DFT results

Ga2MgLa2 (space group P4/mbm) by r2SCAN => nearest neighbours (Ga–Ga) 2.66 Å, nearest neighbours (Mg–Ga) 3.03 Å, nearest neighbours (La–Ga) 3.19 Å